formula  case  functional  remark  energy relative to AbA BaB stacking [meV per unit cell]  interlayer spacing between the facing atomic planes [Å]
bilayer of H-MoSTe (S-Mo-Te from the bottom) in AbA AcA stacking  sites lettered from the bottom, anions in capitals  rev-vdW-DF2  not checked against measurements; rough, as the gap is nearly or fully closed; sensitive to the choice of valence shells  83.25  3.795